Na2Li2NpO4 (space group C2/m, monoclinic) by r2SCAN+U → shortest Li–O bond length 1.89 Å, shortest Np–O bond length 2.19 Å, shortest Na–O bond length 2.43 Å